First-principles data

formula	space group	case	method	density of states within about 0.2 eV of the Fermi level [states/eV per atom]	spin polarisation near the Fermi level [%]	largest spin moment on one atom [μB]
NiPdCo₃	R3m, #160	(112̄0) facet, 8.9 Å film	MGGAC	0.686	-59.86	2.101